Task: estimate the r2SCAN result for a (100)-oriented orthorhombic NiLaSi₂ surface in Cmcm (spin-restricted).
Answer: vacuum work function 3.77 eV

Task: estimate the r²SCAN+rVV10 result for a (110)-oriented half-Heusler PdMgSb surface in F4̄3m.
Answer: vacuum work function 4.51 eV

Q: What does r2SCAN give for the (110) surface of TiFeRuSi in F-43m (no spin)?
A: The vacuum work function is 4.38 eV.

Task: estimate the r2SCAN result for a (110)-oriented cubic OsReZr₂ surface in Fm3̄m.
Answer: vacuum work function 4.32 eV

Q: What does r2SCAN give for a (210)-oriented B20 OsSi surface?
A: The vacuum work function is 4.91 eV.

When Al (Fm-3m) is measured, the work function is 4.26 eV.
Task: estimate the r2SCAN result for a (101̄0)-oriented hcp Al surface.
Answer: vacuum work function 4.20 eV

Task: estimate the r2SCAN result for the (111) surface of L12 Pt3Pb in Pm-3m.
Answer: vacuum work function 4.77 eV

Task: estimate the r2SCAN result for a (101)-oriented orthorhombic IrDySi surface in Pnma.
Answer: vacuum work function 2.92 eV